Simulation summary

rev-vdW-DF2//r2SCAN+rVV10 gives the reaction Al(Me2amd)2* + F* → Al vacancy + AlF(Me2amd)2(g) (Me2amd = N,N'-dimethylacetamidinate) at a top Al atom (originally bonded to 3 F and 3 O) on fluorinated α-Al2O3(0001) with 10.2 F/nm² (rebuilt surface, 1.37 nm² simulation cell) (remark: not checked against measurements; the starting site has a lower form; the surface has many rebuilt forms, and lower ones may exist) a desorption energy of the etch product of 5.53 eV.
optB88-vdW//rev-vdW-DF2 predicts that the loss of one H atom from adsorbed HCO to the Pt(111) surface, leaving CO* and H* (remark: the same calculation in rev-vdW-DF2 missed its lab check) has an activation barrier from the adsorbed reactant of 0.32 eV.
r2SCAN+rVV10//rev-vdW-DF2 predicts that SiF3I(ads) → SiF3(ads) + I(ads) on C54-TiSi2(131) (Si/Ti termination, a < b < c) (remark: the same calculation in rev-vdW-DF2 missed its lab check) has an activation barrier from the adsorbed reactant of 0.21 eV and an energy of the transition state relative to the gas-phase reactant of -0.73 eV.
PW6B95-D3(BJ)//ωB97X-D3(BJ) predicts that the gas-phase silylation Cu(Me-amd) + SiH4 → Cu(SiH3) + HMe-amd (HMe-amd: N,N'-dimethylacetamidine, Me-amd: N,N'-dimethylacetamidinate) (remark: not checked against measurements) has an activation enthalpy at 298 K (from separated reactants, singlet path) of -15.5 kJ/mol.